With GGA-PBEsol, we obtain for AgInSiSe4 (I-4) (remark: doubtful) a total (electronic + ionic) dielectric constant of 12.
Calculations on Rb$_{2}$PdSe$_{2}$ (Immm) (on the lattice of Cs2PdSe2) with GGA-PBEsol (remark: doubtful) yield a total (electronic + ionic) dielectric constant of 12.
With r²SCAN+D4, we obtain for Ba$_{2}$NF (R-3m) (at 8 GPa) (remark: doubtful) a total (electronic + ionic) dielectric constant of 64.
Calculations on magnesium sulphide (R3m) with GGA-PBEsol yield a total (electronic + ionic) dielectric constant of 7. In the lab, MgS (rock salt, Fm-3m) shows a static permittivity of 11.